Calculated properties

Q: What does DFT-LDA give for a 6-layer stack of BN in Ab Bc Ab Bc Ca Ab stacking (stacking sequence read from the bottom up, capital letters denote anions) (remark: not checked against measurements)?
A: The vacuum-aligned VBM (upper-side vacuum) is -5.689 eV and the CB edge position vs. top vacuum level is -1.800 eV.